{"compound": "trigonal Si3N4 (10-10)/RuSb2 (110)", "method": "r²SCAN+rVV10", "work of separation (WoS) [J/m²]": 1.26, "shortest interatomic distance across the interface [Å]": 2.05, "interfacial dipole [eV]": 0.290}
{"compound": "F-43m BeS(110) on Pnma SrZrO3(001)", "method": "r²SCAN+rVV10", "work of separation (WoS) [J/m²]": 2.04, "shortest interatomic distance across the interface [Å]": 1.56, "interfacial dipole [eV]": 2.34}
{"compound": "Ni3La in contact with ZrO2", "method": "r²SCAN with HSE06 band edges", "remark": "a learned potential made the glass; doubtful", "hole injection barrier [eV]": 4.32}
{"compound": "Pr2O2Te (101)/AgScSe2 (0001), lattice match 2", "method": "r²SCAN+rVV10", "work of separation (WoS) [J/m²]": 1.63, "shortest interatomic distance across the interface [Å]": 2.40, "interfacial dipole [eV]": -1.32}
{"compound": "TaB (111)/Ir4Si5 (001)", "method": "r²SCAN+rVV10", "work of separation (WoS) [J/m²]": 3.76, "shortest interatomic distance across the interface [Å]": 2.11, "work function of TaB minus that of Ir4Si5 [eV]": -0.629}
{"compound": "P6422 TaSi2(10-10) on Fm-3m NaCl(100)", "method": "r²SCAN+rVV10", "remark": "this method failed a lab check: work of separation", "work of separation (WoS) [J/m²]": 0.808}
{"compound": "PdS2 (001)/Sr2Ge (001)", "method": "r²SCAN+rVV10", "work of separation (WoS) [J/m²]": 1.13, "shortest interatomic distance across the interface [Å]": 2.29, "interfacial dipole [eV]": 2.37}
{"compound": "PtSe2/HfS2 vdW heterojunction", "method": "r²SCAN+rVV10", "E_b [meV/Å^2]": 14.2, "interlayer separation [Å]": 3.40, "interfacial dipole [eV]": -0.0452}
{"compound": "film of CuGaS2 (110) on tetragonal ZrO2 (001), lattice match 2", "method": "r²SCAN+rVV10 with HSE06 band edges", "VBO (CuGaS2 − ZrO2) [eV]": 3.15, "CBO (CuGaS2 − ZrO2) [eV]": -0.362}
{"compound": "1L-PbI2 in contact with NbN (100)", "method": "r²SCAN+rVV10 with HSE06 band edges", "remark": "the sheet didn't stay whole; this method failed a lab check: a barrier's change between two contacts, against spectra", "hole injection barrier [eV]": 2.38}
{"compound": "Sn (101)/Ti (0001)", "method": "r²SCAN+rVV10", "work of separation (WoS) [J/m²]": 2.87, "shortest interatomic distance across the interface [Å]": 2.76, "work function of Sn minus that of Ti [eV]": -0.605}
{"compound": "R3m NiS(11-20) on Pm-3m ZrRu(110)", "method": "r²SCAN+rVV10", "work of separation (WoS) [J/m²]": 3.00, "shortest interatomic distance across the interface [Å]": 2.26, "work function of NiS minus that of ZrRu [eV]": 1.14}